{"compound": "a free-standing (112) film of 8 cation layers cut from tetragonal (P42/nmc) ZrO2", "system": "indexed on a 3.6 × 3.6 × 5.2 Å cell, with 3 × (O replaced by 2 F) on each face per 37 Å² cell", "method": "one-shot HSE06 on r²SCAN+rVV10 orbitals and geometries", "remark": "this method missed its lab check; it may have no barrier to the lower form; only metastable; the k-mesh can miss a band edge", "ionisation potential from the bulk valence band maximum averaged over the two faces [eV]": 10.56}
{"compound": "free-standing Hf0.5Zr0.5O2 slab (parent phase: monoclinic P21/c, orientation: (-111), cation layers: 5)", "system": "Hf and Zr ordered on alternate planes, bare slab biaxially strained by -3%", "method": "one-shot HSE06 on r²SCAN+rVV10 orbitals and geometries", "remark": "this method missed its lab check; the k-mesh can miss a band edge", "depth of the bulk valence band maximum below the higher of the two surface vacuum levels [eV]": 8.32, "IP (bulk VBM, lower-vacuum-level side) [eV]": 8.24}
{"compound": "a free-standing (100) film of 8 cation layers cut from anatase (I41/amd) TiO2", "system": "in-plane lattice relaxed, with areas as cut, bare", "method": "r²SCAN+rVV10", "remark": "the same calculation in HSE06 missed its lab check; the k-mesh can miss a band edge", "ionisation potential from the bulk valence band maximum averaged over the two faces [eV]": 7.37}
{"compound": "free-standing HfO2 slab (parent phase: monoclinic P21/c, orientation: (110), cation layers: 3)", "system": "pristine surface", "method": "r²SCAN+rVV10", "remark": "the same calculation in HSE06 missed its lab check; it may have no barrier to the lower form; only metastable; the k-mesh can miss a band edge", "depth of the bulk valence band maximum below the higher of the two surface vacuum levels [eV]": 6.13, "IP (bulk VBM, lower-vacuum-level side) [eV]": 6.02}
{"compound": "cubic MgO (100) slab model (rock salt, Fm-3m, 8 cation layers, no substrate)", "system": "ε∥ = -2% (biaxial), no surface passivation", "method": "r²SCAN+rVV10", "remark": "not checked against measurements; the k-mesh can miss a band edge", "E_vac − E_VBM averaged over both surfaces [eV]": 5.46, "electron affinity E_vac − EC (avg. of both sides) [eV]": 1.11, "calculated band gap Eg (counting any surface states) [eV]": 4.35}
{"compound": "a free-standing (0001) film of 8 cation layers cut from layered hexagonal (P63/mmc) GaN", "system": "indexed on a 3.3 × 3.3 × 4.7 Å cell, bare", "method": "r²SCAN+rVV10", "remark": "the same calculation in HSE06 missed its lab check; the k-mesh can miss a band edge", "ionisation potential from the bulk valence band maximum averaged over the two faces [eV]": 5.00}
{"compound": "free-standing fluorite (Fm-3m) CeO2(110) slab with 8 cation layers", "system": "NH groups replacing surface oxygen one for one, 2 per 42 Å² on each face", "method": "r²SCAN+rVV10", "remark": "the same calculation in HSE06 missed its lab check; sensitive to the arrangement of H; the k-mesh can miss a band edge", "ionisation potential from the bulk valence band maximum averaged over the two faces [eV]": 5.51}
{"compound": "(100)-oriented freestanding β-Ga2O3 (C2/m) film 6 cation layers thick", "system": "indices based on a 12.2 × 3.0 × 5.8 Å unit cell, 2×1 supercell, coverage of 4 HF per 35 Å² on each side", "method": "r²SCAN+rVV10", "remark": "the same calculation in HSE06 missed its lab check; some molecules are loosely bound and turn easily; sensitive to the arrangement of H; the k-mesh can miss a band edge", "ionisation potential from the bulk valence band maximum averaged over the two faces [eV]": 8.34}